Calculated properties

## Cs3KH4 (I-43m)
r2SCAN+rVV10 results
density: 3.60 g/cm³
energy above competing phases: 37 meV/atom
cohesive energy: 1.84 eV/atom

## hexagonal beryllium nitride
r²SCAN results
density: 2.70 g/cm³
energy above competing phases: 31 meV/atom
cohesive energy: 5.38 eV/atom
observed: density 2.71 g/cm³ (β, hexagonal, theoretical (X-ray) density)

## Cs2NbVO6 (Pmc21), no spin
r²SCAN results
density: 4.16 g/cm³
cohesive energy: 5.54 eV/atom

## LiMg6Zn2ScO10 (C2/m, no. 12)
r²SCAN results
density: 4.28 g/cm³
energy above competing phases: 35 meV/atom
cohesive energy: 5.09 eV/atom

## PbSiTeO6 (P312)
r2SCAN+rVV10 results
density: 6.54 g/cm³
energy above competing phases: 38 meV/atom
cohesive energy: 4.88 eV/atom

## Hg2(SO3)(SO4) (Pm, no. 6)
r²SCAN results
density: 6.35 g/cm³
cohesive energy: 3.44 eV/atom

## NaAlTe2 (I-42d)
r2SCAN+rVV10 results
density: 3.84 g/cm³
energy above competing phases: 8 meV/atom
cohesive energy: 3.27 eV/atom

## Co-Pt-Cu compound Co2PtCu (R-3m, no. 166)
r²SCAN results
density: 12.82 g/cm³
cohesive energy: 4.87 eV/atom
states at Fermi level: 0.491 per eV per atom

## W2SCl2 (Cmcm, no. 63)
r2SCAN+rVV10 results
density: 7.29 g/cm³
energy above competing phases: 73 meV/atom
cohesive energy: 5.27 eV/atom

## Ac-Co compound AcCo (Cmcm, no. 63), without spin polarization
GGA-PBE results
density: 8.89 g/cm³
cohesive energy: 4.33 eV/atom
states at Fermi level: 0.80 per eV per atom

## AcCuAlSi2 (actinium copper aluminum silicide) (I4mm, no. 107)
r²SCAN results
density: 6.37 g/cm³
energy above competing phases: 86 meV/atom
cohesive energy: 4.47 eV/atom
states at Fermi level: 0.24 per eV per atom

## rock-salt ScN (Fm-3m)
GGA-PBE results
density: 4.27 g/cm³
energy above competing phases: -238 meV/atom
cohesive energy: 6.60 eV/atom
states at Fermi level: 0.01 per eV per atom
observed: density 4.34 g/cm³ (NaCl type, 298 K), cohesive energy 6.7 eV per atom (rock-salt)

## lithium selenate (I-42d, no. 122)
r²SCAN results
density: 3.21 g/cm³
energy above competing phases: 16 meV/atom
cohesive energy: 3.99 eV/atom

## NaCl-type thorium mononitride
GGA-PBE results
density: 11.80 g/cm³
energy above competing phases: -156 meV/atom
cohesive energy: 7.33 eV/atom
states at Fermi level: 0.54 per eV per atom
observed: density 11.9 g/cm³, cohesive energy 1426 kJ/mol (heats of formation)

## Ca2ZnN2 (I4/mmm)
r²SCAN results
density: 3.61 g/cm³
energy above competing phases: -120 meV/atom
cohesive energy: 3.91 eV/atom

## SrPt3P (P4/nmm)
r²SCAN results
density: 12.68 g/cm³
energy above competing phases: -33 meV/atom
cohesive energy: 5.37 eV/atom
states at Fermi level: 0.45 per eV per atom

## Ca2ZnGe2O7 (P-421m, no. 113)
r²SCAN results
density: 4.10 g/cm³
energy above competing phases: 29 meV/atom
cohesive energy: 5.13 eV/atom

## CsNi2As2 (I4/mmm)
r²SCAN results
density: 5.80 g/cm³
cohesive energy: 3.60 eV/atom
states at Fermi level: 0.48 per eV per atom

## La-Ru-In compound La3RuIn (Pm-3m, no. 221)
r²SCAN results
density: 6.46 g/cm³
energy above competing phases: 81 meV/atom
cohesive energy: 4.52 eV/atom
states at Fermi level: 0.88 per eV per atom

## Ca2PI (R-3m)
r2SCAN+rVV10 results
density: 3.38 g/cm³
energy above competing phases: -67 meV/atom
cohesive energy: 4.00 eV/atom

## Zr-Ir-Sn compound ZrIrSn (P-62c, no. 190)
r²SCAN results
density: 11.59 g/cm³
energy above competing phases: -159 meV/atom
cohesive energy: 6.19 eV/atom
states at Fermi level: 0.42 per eV per atom

## Mg-Ni-Al compound Mg2Ni2Al (I4/mmm, no. 139)
r²SCAN results
density: 4.40 g/cm³
cohesive energy: 3.60 eV/atom
states at Fermi level: 0.478 per eV per atom

## LaRuGe (lanthanum ruthenium germanide) (P4/nmm, no. 129)
r2SCAN+rVV10 results
density: 7.93 g/cm³
energy above competing phases: -19 meV/atom
cohesive energy: 5.74 eV/atom
states at Fermi level: 0.79 per eV per atom

## Ra-Pd-Au compound Ra2PdAu (P21/m, no. 11), without spin polarization
r²SCAN results
density: 9.04 g/cm³
cohesive energy: 3.21 eV/atom
states at Fermi level: 0.525 per eV per atom